interstitial B at the Σ9 (114)[1-10] symmetric tilt grain boundary in bcc Mo (one B atom per 0.21 nm² of boundary, pulled along its normal at 0 K with the lateral lattice held, 36-site bicrystal 4.5 Å across at its narrowest with boundaries 14 Å apart, strain counted from the clean bicrystal's length) was studied in r²SCAN, where its distance between the Mo-Mo neighbours that the load stretches most (at the highest stress) equals 3.82 Å, its radius of the largest void, to the nearest nucleus (at the highest stress) equals 2.2 Å and its largest lateral slip between neighbouring atoms (at the highest stress) equals 0.2 Å.